DFT results

[HSE03] rhombohedral InAlP2 (R3m), uniaxial [11-20] strain of -1.2%: computed Eg^dir = 2.035 eV; vs measured: Al0.5In0.5P (alloy, F-43m): smallest direct gap = 2.61 eV (film, 6e+17 carriers per cm³, p-type cladding layer in laser structure, photoreflectance)
[PET-OMat-S (machine-learned potential)] monoclinic Sc5InN6 (C2/m), +1% equibiaxial strain in (100): mean atomic volume = 11.9 Å³/atom
[PW91] Li3In (I4/mmm): mean atomic volume = 18.6 Å³/atom
[PET-OMAD-S (machine-learned potential)] CdMg3S2Se2 (P3m1) (remark: without LO-TO splitting): highest optical phonon frequency at Γ = 351 cm⁻¹